crystal	symmetry	case	functional	result	experiment
ThOS	P4/nmm, tetragonal	-	r2SCAN	density 8.67 g/cm³; energy above competing phases -109 meV/atom	density = 8.78 g/cm³ (PbFCl type, X-ray density)
η-AlF3	-	-	a fit to the RPA's screening (on r2SCAN's bands)	inverse range of the screening 1.43 Å⁻¹	-
AuRbI3	C2/m, monoclinic	-	an independent-particle absorption spectrum (r2SCAN+rVV10, shifted to HSE06's gap)	computed height of the onset of absorption above the band gap 0.07 eV	-
Hf3Ge2	P4/mbm	element: Ge	a learned potential, harmonic, on a structure that the potential relaxed and DFT didn't	lowest optical phonon at Γ (negative if imaginary) by a learned potential 96 cm⁻¹; highest phonon at Γ without the LO shift by a learned potential 243 cm⁻¹; lowest phonon among the waves that double the cell (negative if imaginary) by a learned potential 54 cm⁻¹; most imaginary phonon (negative, or 0 if there is none) by a learned potential 0 cm⁻¹; top of the phonon spectrum by a learned potential 246 cm⁻¹; mean phonon frequency by a learned potential 150 cm⁻¹	-
HfThTe4I4	C2, monoclinic	-	r2SCAN+rVV10, averaged at 300 K	mean hole mass 1.59 mₑ	-
Cd4N2Te	R3, rhombohedral	-	r2SCAN	computed Kane energy of the transition across the least direct gap 3.32 eV; computed height of the onset of absorption above the band gap 0.21 eV	-
RbNaB2F8	P-3, trigonal	-	r2SCAN	formation energy -3.21 eV/atom	-
Ba4N2ClF	R-3m, rhombohedral	-	HSE06	computed band gap 1.87 eV	-
Al3InLa4	Amm2, orthorhombic	-	r2SCAN	density 5.67 g/cm³; cohesive energy 4.10 eV/atom; states at Fermi level 0.354 per eV per atom	-
AcAgBi2	P4/nmm	-	r2SCAN	computed band gap 0.00 eV	-
Y3InN	Pm-3m	-	r2SCAN	volume 22.2 Å³/atom	-
Mo6LiS8	R-3, rhombohedral	-	r2SCAN	root-mean-square Fermi velocity 2.15 10⁵ m/s; ratio of the highest to the lowest plasma frequency 1.19	-